Simulation summary

Calculations on the (Mg_Si + Al_Si) complex in low quartz (SiO2) (in its lowest form at each charge) with r²SCAN (remark: the pair may not be bound; its two charges lie on unlike sites or axes; not checked against measurements) yield a transition level above valence band (-1/-2) of 2.30 eV.
Calculations on the (Se_Si + Au_Si) complex in Si (net spin 1 μB at charge 0 and 0 μB at charge -1) with r²SCAN (remark: this method missed its lab check) yield a transition level above valence band (0/-1) of 0.77 eV and a transition level below conduction band (0/-1) of 0.01 eV.
With DD-RSH-CAM, we obtain for interstitial Ag in alpha-TeO2 [P41212] (remark: a lower state may be missing; less sure for a partly filled d or f shell; the host's gap may be too wide; this method missed its lab check) a transition level above valence band (+2/+1) of 0.72 eV, a transition level below conduction band (+2/+1) of 4.25 eV, a transition level above valence band (+1/-1) of 3.14 eV and a transition level below conduction band (+1/-1) of 1.83 eV.
Calculations on the point defect Ar_i in monoclinic As2Se3 with r²SCAN+rVV10 with HSE06 band edges (remark: the carriers may be the host's own; a lower state may be missing) yield a transition level above valence band (0/-2) of 1.59 eV and a transition level below conduction band (0/-2) of 0.40 eV.
Calculations on the point defect Bi_Mo in 2H-MoSe2 with r²SCAN+rVV10 with HSE06 band edges (remark: not converged with the cell's size; spin-orbit coupling matters here, and is left out; a charge may not be stable; this method missed its lab check) yield a transition level above valence band (-1/-2) of 1.15 eV and a transition level below conduction band (-1/-2) of 0.24 eV.
With DD-r²SCAN, we obtain for Bi on Zn's site in ZnTe [F-43m] (in its lowest form at each charge) (remark: not checked against measurements) a transition level above valence band (+1/0) of 1.58 eV, a pressure coefficient of the transition level's height above the valence band (+1/0) of -25 meV/GPa and a pressure coefficient of the transition level's depth below the conduction band (+1/0) of 130 meV/GPa.
Calculations on Ta on Al's site in Al2SbAs [P-4m2] (an ordered alloy) with r²SCAN+rVV10 with HSE06 band edges (remark: spin-orbit coupling matters here, and is left out; less sure for a partly filled d or f shell; a charge may not be stable) yield a transition level above valence band (+2/+1) of 0.21 eV and a transition level below conduction band (+2/+1) of 1.12 eV.
With r²SCAN, we obtain for the point defect Tc_Si in beta-Si3N4 [P63/m] (net spin 1 μB at charge -2 and 0 μB at charge -3, in a metastable form at charge -2) (remark: one charge is never the lowest (negative U); this method missed its lab check) a transition level above valence band (-2/-3) of 2.88 eV and a transition level below conduction band (-2/-3) of 2.11 eV.
With r²SCAN+rVV10 on r²SCAN geometries, we obtain for interstitial Fe in a-SiN:H with 20 at.% H (mean over cells' lowest sites) (remark: not checked against measurements; the glass is a bond-switching model; the guest binds to a flaw of the glass in some cells) a transition level above valence band (+2/0) of 1.30 eV and a transition level above valence band (0/-1) of 2.58 eV.
With HSE, we obtain for the point defect Li_Si in orthorhombic Si2CN4 [Aea2] (remark: the host's gap may be too narrow) a transition level above valence band (-1/-3) of 2.56 eV and a transition level below conduction band (-1/-3) of 3.22 eV.
Calculations on the (H_i + Zn_Al) complex in alpha-Al2O3 (net spin 1 μB at charge -1 and 0 μB at charge -2) with DD-r²SCAN (remark: one charge is never the lowest (negative U); the pair isn't bound at some charges) yield a transition level above valence band (-1/-2) of 6.38 eV and a transition level below conduction band (-1/-2) of 3.77 eV.
With G₀W₀@r²SCAN + r²SCAN relaxation energies, we obtain for the point defect Ta_In in cubic ordered In0.25Al0.75As [P-43m] (an ordered alloy) (remark: spin-orbit coupling matters here, and is left out; less sure for a partly filled d or f shell; not converged with the cell's size; not checked against measurements) a transition level above valence band (+2/+1) of 0.67 eV.
With r²SCAN+rVV10 with HSE06 band edges, we obtain for Bi on Al's site in Al4Sb3As [P-43m] (an ordered alloy) (remark: spin-orbit coupling matters here, and is left out) a transition level above valence band (+1/0) of 0.62 eV and a transition level below conduction band (+1/0) of 0.80 eV.
Calculations on the (Y_Al + B_Al) complex in AlN (in its lowest form at each charge) with r²SCAN (remark: not checked against measurements) yield a transition level above valence band (+1/0) of 0.41 eV, a pressure coefficient of the transition level's height above the valence band (+1/0) of -16 meV/GPa and a pressure coefficient of the transition level's depth below the conduction band (+1/0) of 58 meV/GPa.
Calculations on the point defect Pd_i in CdTe with HSE (remark: a lower state may be missing; spin-orbit coupling matters here, and is left out; less sure for a partly filled d or f shell; this method missed its lab check) yield a transition level above valence band (+1/0) of 0.24 eV and a transition level below conduction band (+1/0) of 1.34 eV.
With DD-r²SCAN, we obtain for the point defect Mo_In in InP (in its lowest form at each charge) (remark: the spin is unsure) a transition level above valence band (+1/0) of 1.14 eV, a pressure coefficient of the transition level's height above the valence band (+1/0) of -17 meV/GPa and a pressure coefficient of the transition level's depth below the conduction band (+1/0) of 105 meV/GPa.
Calculations on the (V_Ga + Te_P) complex in GaP (in its lowest form at each charge) with HSE (remark: not checked against measurements) yield a transition level above valence band (-1/-2) of 0.85 eV, a pressure coefficient of the transition level's height above the valence band (-1/-2) of -14 meV/GPa and a pressure coefficient of the transition level's depth below the conduction band (-1/-2) of -6 meV/GPa.
Calculations on the point defect Sc_Ge in cristobalite-like GeSe2 [I-42d] with HSE (remark: less sure for a partly filled d or f shell; the host's gap may be too narrow; not checked against measurements) yield a transition level above valence band (+1/-1) of 0.53 eV and a transition level below conduction band (+1/-1) of 1.92 eV.
With r²SCAN, we obtain for the point defect Ag_C in diamond (C) (net spin 1 μB at charge +2 and 2 μB at charge +1) (remark: the spin is unsure; this method missed its lab check) a transition level above valence band (+2/+1) of 0.09 eV and a transition level below conduction band (+2/+1) of 4.27 eV.
Calculations on Se-substitutional Sb in freestanding ML 1T-SnSe2 with r²SCAN+rVV10 (remark: a shallow level, mostly set by the cell's size; depends on the cell's size; such values missed their lab check) yield a transition level above valence band (+1/0) of 0.77 eV, a transition level below conduction band (+1/0) of 0.33 eV and a transition level relative to the vacuum level (+1/0) of -5.56 eV.
Calculations on Bi on Zn's site in Zn4SeS3 [P-43m] (an ordered alloy) with r²SCAN with HSE06 band edges + a polaron self-interaction correction (remark: spin-orbit coupling matters here, and is left out; the host's gap may be too narrow) yield a transition level above valence band (+1/0) of 2.08 eV and a transition level below conduction band (+1/0) of 0.95 eV.
Calculations on the point defect Rh_Ca in alpha-CaF2 with r²SCAN with HSE06 band edges (remark: less sure for a partly filled d or f shell; an unsure finite-size correction; the carriers may be the host's own; a charge may not be stable; the host's gap may be too narrow) yield a transition level above valence band (+3/+2) of 0.81 eV and a transition level below conduction band (+3/+2) of 8.63 eV.
With r²SCAN, we obtain for the (N_i + Ge_Ga) complex in GaN (in its lowest form at each charge) (remark: not checked against measurements) a transition level above valence band (+1/0) of 1.27 eV, a pressure coefficient of the transition level's height above the valence band (+1/0) of -3 meV/GPa and a pressure coefficient of the transition level's depth below the conduction band (+1/0) of 39 meV/GPa.
Calculations on the point defect P_O in trigonal YOF with HSE (remark: the host's gap may be too narrow; not checked against measurements) yield a transition level above valence band (+5/+1) of 3.04 eV and a transition level below conduction band (+5/+1) of 3.59 eV.